DFT results

transition-state theory on RPBE with PBEsol's prefactor predicts that an isolated Ru adatom on a pseudomorphic Ni monolayer on Cu(100) (remark: not checked against measurements; the adatom is metastable, as it's lower once it enters or rearranges the surface; the added element's arrangement is assumed) has a rate constant k_hop(25 °C) per path, easiest direction of 3.7e-06 s⁻¹, a rate constant k_hop(100 °C) per path, easiest direction of 0.015 s⁻¹, a rate constant k_hop(250 °C) per path, easiest direction of 200 s⁻¹ and a rate constant k_hop(400 °C) per path, easiest direction of 39000 s⁻¹. transition-state theory on RPBE with r2SCAN+rVV10's prefactor gives a single Ru adatom on Ru(0001) at −3% biaxial strain (remark: not checked against measurements; functionals disagree on its spin) a rate constant k_hop(25 °C) per path, easiest direction of 620000 s⁻¹, a rate constant k_hop(100 °C) per path, easiest direction of 1.3e+07 s⁻¹, a rate constant k_hop(250 °C) per path, easiest direction of 4.2e+08 s⁻¹ and a rate constant k_hop(400 °C) per path, easiest direction of 2.9e+09 s⁻¹.